When AuO (P42/mmc) is calculated with PBEsol, the density of states within about 0.2 eV of the Fermi level is 0.377 states/eV per atom, the mean Fermi velocity is 4.196 10⁵ m/s, the Drude plasma energy (mean over directions) is 3.558 eV, the Drude plasma energy (in the basal plane) is 3.507 eV, the Drude plasma energy (along c) is 3.659 eV and the resistivity times mean free path, ρλ (mean over directions) is 17.70 10⁻¹⁶ Ω m².
When Hf2S2SeTe (#156) is calculated with r2SCAN+D3(BJ), the lowest optical phonon at the zone centre (negative if imaginary) is 20.88 cm⁻¹.
We ran rVV10 on I4BrCl (#5) and found that its hole mass (harmonic mean over directions) is 0.678 m_e and its highest zone-centre vibration of the computed cell is 225.5 cm⁻¹.
When GeCrTe3 (R-3) is calculated with rVV10, the lowest optical phonon at the zone centre (negative if imaginary) is 58.08 cm⁻¹.
When Sc2Ag2C (R-3m) is calculated with PET-OMat-S (machine-learned potential), the bulk modulus is 80 GPa.
When Ca2Pd3Al (#166) is calculated with PBEsol, the elastic constant C33 is 175.1 GPa, the elastic constant C44 is 24.79 GPa, the Poisson's ratio (Hill average) is 0.318, the longitudinal speed of sound in a polycrystal is 4.834 km/s, the transverse speed of sound in a polycrystal is 2.496 km/s and the elastic Debye temperature is 315.1 K.
When Ta3MoAu2 (#38) is calculated with PET-OMat-S (machine-learned potential), the bulk modulus is 190 GPa.
When InGaY2N4 (#160) is calculated with HSE06, the calculated smallest direct gap is 1.722 eV.
We ran r2SCAN on ordered Mg0.5Zn0.5O (#129) (-3% biaxial strain in the (001) plane) and found that its lattice constant a is 2.909 Å, its lattice constant c is 8.734 Å, its density is 5.469 g/cm³, its mean distance to the nearest neighbour is 2.057 Å, its shortest distance from Zn to its first shell of neighbours is 2.057 Å and its longest distance from Zn to its first shell of neighbours is 2.244 Å.
When KAlS2 (#122) is calculated with rev-vdW-DF2, the bulk modulus is 35 GPa.
We ran r2SCAN+D3(BJ) on BaRaCaWO6 (#216) (remark: without LO-TO splitting) and found that its top optical phonon is 834 cm⁻¹.
We ran PET-MAD-S 1.6 (machine-learned potential) on Li2CdSnS3Se (#8) and found that its bulk modulus is 40 GPa.
We ran PBEsol on HSE06 bands+SOC on ordered Mg0.5Cd0.5O (#59) and found that its electron mobility at 300 K (mean over directions) is 173.1 cm²/(V s).
We ran HSE06 on CaCu4In (#216) (-1.5% uniaxial strain along [001]) and found that its volume is 16.0 Å³ per atom.
We ran HSE06 on HfMoB4 (#191) and found that its density of states within about 0.2 eV of the Fermi level is 0.282 states/eV per atom.
We ran PBEsol on LiZnSBr (P3m1) and found that its elastic Debye temperature is 258.6 K.